Computed values

Task: estimate the RPBE//rev-vdW-DF2 result for the breakup of surface-bound SiF4 into surface-bound SiF3 and F fragments on (021)-oriented, Si-terminated C49 TiSi2 (crystal axes chosen so that a < c < b) (remark: not checked against measurements).
Answer: reaction energy (each species adsorbed separately) -0.07 eV

Task: estimate the scalar-relativistic r2SCAN result for a single gas-phase pair of neutral Ne and Fe atoms (CM-frame energies, classical scattering off the repulsive wall of the lowest electronic state found) (remark: not checked against measurements).
Answer: momentum-transfer cross section (at 100 eV) 2.54 Å², momentum-transfer cross section (at 300 eV) 1.39 Å², momentum-transfer cross section (at 1000 eV) 0.660 Å² and momentum-transfer cross section (at 3000 eV) 0.302 Å²

Q: What does ωB97M-V//r2SCAN+rVV10 give for SiMe4 adsorbed on hydroxylated anatase TiO2(001), with 4.7 terminal OH per nm² (coverage 0.78 per nm², intact) (remark: not checked against measurements; the real surface's reconstruction is left out)?
A: The adsorption energy (negative if bound) is -0.48 eV.

Q: What does DFT-r2SCAN give for the O_i–C_i center in 4H-silicon carbide [P6_3mc, #186] (4H polytype, charge +1, Cs symmetry, local vibrational mode: the 2nd highest of 4, shared by the defect's C and O)?
A: The isotope shift of the harmonic wavenumber (¹³C in place of ¹²C at the defect's C) is -17.2 cm-1, the isotope shift of the harmonic wavenumber (¹⁸O in place of ¹⁶O at the defect's O) is -3.9 cm-1 and the isotope shift of the harmonic wavenumber (¹³C in place of ¹²C at a C 1.47 Å from the defect's O) is -13.3 cm-1.

Task: estimate the DFT-r2SCAN result for interstitially incorporated Ti in amorphous W2N (relaxed from the largest voids, site-averaged) (remark: a learned potential made the glass).
Answer: Bader charge of Ti (at rest) 1.65 e, Bader volume of Ti (at rest) 8.7 Å³, magnetic moment of Ti (at rest) 0.0 μB and distance from Ti to its nearest atom (at rest) 1.98 Å

Q: What does r2SCAN+rVV10 give for the etch step (*Ge)GeF3 + HF(g) → *GeH + GeF4(g) (HF breaking the last Ge-Ge back bond; once the site has reacted with 2 HF) on (2×1) Ge(100) with one hydrogen atom chemisorbed on each atom of the surface dimers (simulation cell of 1.28 nm²) (remark: its k-points omit Γ, so the gap may be too wide)?
A: The highest occupied level of the slab (before the step, relative to vacuum) is -5.47 eV and the lowest unoccupied level of the slab (before the step, relative to vacuum) is -3.99 eV.

Task: estimate the r2SCAN+rVV10 result for the etch step HBr(g) → Br (on 1 Al) + H (on 1 O) (HBr splitting its H-Br bond, starting over Al and O) on adsorbate-free α-Al2O3(1-102) (simulation cell of 1.22 nm²) (remark: not checked against measurements).
Answer: reaction energy (from the separated reactants to the product) -2.05 eV

Q: What does DFT-HSE06 give for the monoclinic P21/c phase of ZrO2 with 6.25% of its cations replaced by La, one adjacent cation plane after another along the c axis of the polar phase, and 1.56% of its O atoms removed for charge neutrality (relaxed lattice, Zr30La2O63 simulation cell) (remark: not checked against measurements)?
A: The calculated band gap (counting any defect levels) is 5.14 eV.